Simulation summary

Ge₂SnS₂Te (P3̄m1) by HSE06 -> calculated energy gap 0.23 eV
C₁₂H₁₆Cl₂AuN₄O₂ (P1̄), at 2 GPa by r2SCAN+D3(BJ) -> calculated energy gap 0.00 eV
VTi₂S₃Se₃ (Cm) by r2SCAN+D3(BJ) -> calculated energy gap 0.00 eV
PbAu₂Ag (Cmc2₁), -0.75% biaxial strain in the (100) plane by HSE06 -> calculated energy gap 0.00 eV